At the r2SCAN meta-GGA level, tetragonal PdCrSnO6 (space group P42nm) shows an enthalpy of formation of -1.4 eV/atom.
According to r2SCAN meta-GGA, orthorhombic Na3NpO4 (space group Fmmm) has an enthalpy of formation of -2.5 eV/atom.
At the r2SCAN meta-GGA level, rhombohedral Pd3S8 (space group R-3) shows an enthalpy of formation of -0.2 eV/atom.
At the r2SCAN+rVV10 level, orthorhombic Ag2SnTeS2 (space group Cmc21) shows an enthalpy of formation of -0.2 eV/atom.
At the r2SCAN meta-GGA level, Ti3NiAl2C (space group Fd-3m) shows an enthalpy of formation of -0.7 eV/atom.
According to r2SCAN meta-GGA, cubic Li2PtH6 (space group Fm-3m) has an enthalpy of formation of -0.4 eV/atom.
According to r2SCAN+U, monoclinic CoP2O6 (space group C2/c) has an enthalpy of formation of -2.2 eV/atom.
At the r2SCAN meta-GGA level, BaAgSF (space group P4/nmm) shows an enthalpy of formation of -2.3 eV/atom.
At the r2SCAN+U level, orthorhombic BaNdFe2O5 (space group Pmma) shows an enthalpy of formation of -2.6 eV/atom.
At the r2SCAN meta-GGA level, hexagonal MoNiP2 (space group P63/mmc) shows an enthalpy of formation of -0.6 eV/atom.
According to r2SCAN meta-GGA, monoclinic Mg2ZrO4 (space group C2/m) has an enthalpy of formation of -3.2 eV/atom.
According to r2SCAN+rVV10, monoclinic MoO2(HPO4)·H2O (space group P21/m) has an enthalpy of formation of -1.8 eV/atom.